Computed values

OFR2 predicts that neutral interstitial molybdenum ($\mathrm{Mo_{i}}$) in Mo$_{3}$Se$_{3}$I [R$\bar{3}$] (28-atom cell) (remark: doubtful: the average over energy may be far from the value at the Fermi level itself, and can even change the other way) has a near-Fermi-level density of states (DOS, window half-width ≈ 0.4 eV) of 0.355 states/eV per atom. DFT-r2SCAN predicts that Mn substituting for Hf in HfTi4Al2C3 [R3m] (1 in 4) has a substitution energy of 1.42 eV.